compound  symmetry  method  density [g/cm³]  energy above competing phases [meV/atom]  cohesive energy [eV/atom]
CaTe$_{4}$Y$_{2}$  C2/m  r2SCAN+rVV10  5.02  3  4.74